Simulation summary

Ta<sub>2</sub>MoC<sub>3</sub> (space group #164)
functional: r2SCAN meta-GGA
Fermi-level density of states projected onto carbon p orbitals: 0.073 per eV per atom of any kind